Simulation summary

When tetragonal Zn3P2 (biaxial ε∥ = -2%, (001) plane) is calculated with PBEsol, the computed minimum vertical band gap is 0.178 eV. When unstrained Zn3P2 (P42/nmc) is measured, the band gap is 1.5 eV.
When Pt2TaSe4Te2 in Cm is calculated with rev-vdW-DF2, the V/N is 23.5 A^3/atom.
We ran SOGGA on L12 Co3V (biaxial ε∥ = +3%, (111) plane) and found that its density of states within about 0.2 eV of the Fermi energy is 0.965 states/eV per atom, its average band velocity magnitude at EF is 2.545 10⁵ m/s, its energy relative to the unstrained structure is 34.55 meV atom⁻¹ and its mean biaxial stress (tension positive) is 16.67 GPa.
We ran HSE06 on Ti8Fe6IrPt in I4/mmm and found that its formation energy per atom is -0.21 eV/atom.